{"formula": "tetragonal silver tantalate(101)", "case": "4.8 Å thick", "xc": "HSE06 hybrid DFT", "remark": "doubtful: the cells may differ in a second way, such as a distortion that only some of them made, so their differences needn't come from the stated change", "calculated band gap Eg [eV]": 3.67}
{"formula": "Ta2RuPt(001)", "sg": "C2/m, no. 12", "case": "9.7 Å thick", "xc": "HSE06 hybrid DFT", "calculated band gap Eg [eV]": 0.00}
{"formula": "In2Ag2Au2BiSb", "sg": "Amm2", "xc": "HSE06 hybrid DFT", "calculated band gap Eg [eV]": 0.00}
{"formula": "KScO2(11-20)", "sg": "P63/mmc, no. 194", "case": "8.0 Å thick", "xc": "HSE06 hybrid DFT", "calculated band gap Eg [eV]": 3.33}
{"formula": "ordered KTa0.5Nb0.5O3", "sg": "I4mm, no. 107", "xc": "HSE06 hybrid DFT", "calculated band gap Eg [eV]": 3.20, "expt.": "KTa0.5Nb0.5O3 (alloy): band gap = 3.6 eV"}
{"formula": "HfZrNi2GaSb", "sg": "Fdd2, no. 43", "xc": "mBJ", "calculated band gap Eg [eV]": 0.47}
{"formula": "In3AsSSe2(100)", "sg": "Pmn21, no. 31", "case": "10.3 Å thick", "xc": "r2SCAN+D3(BJ)-ATM", "calculated band gap Eg [eV]": 1.32}
{"formula": "double perovskite La2NiTiO6", "xc": "optPBE-vdW", "calculated band gap Eg [eV]": 1.06}
{"formula": "TaPt8(110)", "sg": "I4/mmm, no. 139", "case": "11.8 Å thick", "xc": "DFT (PBEsol)", "calculated band gap Eg [eV]": 0.00}
{"formula": "BaMnRuP2", "sg": "I-4m2", "xc": "r2SCAN meta-GGA", "calculated band gap Eg [eV]": 0.00}
{"formula": "TiPdIn(10-10)", "sg": "P63/mmc, no. 194", "case": "8.0 Å thick", "xc": "DFT (PBEsol)", "calculated band gap Eg [eV]": 0.00}
{"formula": "Mn2Fe2Co(11-20)", "sg": "R3m, no. 160", "case": "3.6 Å thick", "xc": "HISS", "calculated band gap Eg [eV]": 0.00}
{"formula": "YCo4Sn2Ge4(001)", "sg": "I-42m, no. 121", "case": "4.2 Å thick", "xc": "HSE06 hybrid DFT", "calculated band gap Eg [eV]": 0.00}
{"formula": "W3B2(101)", "sg": "P4/mbm, no. 127", "case": "7.0 Å thick", "xc": "HSE06 hybrid DFT", "calculated band gap Eg [eV]": 0.00}
{"formula": "InGa3Al2N6", "sg": "P31m", "case": "(10-10) surface, 9.6 Å film", "xc": "N12-SX", "calculated band gap Eg [eV]": 3.31}
{"formula": "NiAlP", "case": "(110) film, about 12 Å thick (on the ordered crystal's own axes), with In for the outermost Al", "xc": "PBEsol+DMFT", "calculated band gap Eg [eV]": 0.00}
{"formula": "W6Mo(100)", "sg": "I4/mmm, no. 139", "case": "7.9 Å thick", "xc": "HSE06 hybrid DFT", "calculated band gap Eg [eV]": 0.00}
{"formula": "Ba3MnN3(0001)", "sg": "P63/m, no. 176", "case": "5.4 Å thick", "xc": "r2SCAN+rVV10", "calculated band gap Eg [eV]": 0.00}
{"formula": "YGeBi", "sg": "Cmcm, no. 63", "xc": "HISS", "calculated band gap Eg [eV]": 0.00}
{"formula": "YGe3(110)", "sg": "Cmcm, no. 63", "case": "7.8 Å thick", "xc": "HISS", "calculated band gap Eg [eV]": 0.00}
{"formula": "RhCu4Al5", "case": "(110) film, about 9 Å thick ({310} on the underlying cubic axes), with Ag for the outermost Cu", "xc": "HSEsol", "calculated band gap Eg [eV]": 0.00}
{"formula": "Nb4VIr5(110)", "sg": "P4/mmm, no. 123", "case": "4.0 Å thick", "xc": "HSE06 hybrid DFT", "calculated band gap Eg [eV]": 0.00}
{"formula": "In5GaP6", "sg": "C2", "case": "(100) surface, 12.3 Å film", "xc": "r2SCAN meta-GGA", "calculated band gap Eg [eV]": 1.51}
{"formula": "CuGe2P3(010)", "sg": "Imm2, no. 44", "case": "11.3 Å thick", "xc": "DFT-LDA", "calculated band gap Eg [eV]": 0.00, "expt.": "bulk CuGe2P3 (phase not stated): band gap = 0.9 eV (298 K)"}
{"formula": "AgAuTe(001)", "sg": "C2/m, no. 12", "case": "22.2 Å thick", "xc": "HSE06 hybrid DFT", "calculated band gap Eg [eV]": 0.00}
{"formula": "YNi4ZnSn2(11-20)", "sg": "R-3m, no. 166", "case": "6.3 Å thick", "xc": "HSE06 hybrid DFT", "calculated band gap Eg [eV]": 0.00}
{"formula": "CeSb (cerium antimonide)", "sg": "Fm-3m, no. 225", "xc": "HISS", "calculated band gap Eg [eV]": 0.00, "expt.": "band gap = 0 eV (a metal, no gap)"}
{"formula": "Y4CN", "sg": "Imma", "case": "(110) surface, 7.5 Å film", "xc": "HSE06 hybrid DFT", "calculated band gap Eg [eV]": 0.00}
{"formula": "RuRh2Pt6(001)", "sg": "C2/m, no. 12", "case": "7.8 Å thick", "xc": "r2SCAN+SOC", "calculated band gap Eg [eV]": 0.00}
{"formula": "K3Sb2", "sg": "C2/c, no. 15", "xc": "vdW-DF-cx", "calculated band gap Eg [eV]": 0.00}
{"formula": "Ga2BN2P(100)", "sg": "Imm2, no. 44", "case": "9.6 Å thick", "xc": "DFT (PBEsol)", "calculated band gap Eg [eV]": 1.57}
{"formula": "ScPtPdIn(110)", "sg": "F-43m, no. 216", "case": "9.2 Å thick", "xc": "r2SCAN meta-GGA", "calculated band gap Eg [eV]": 0.00}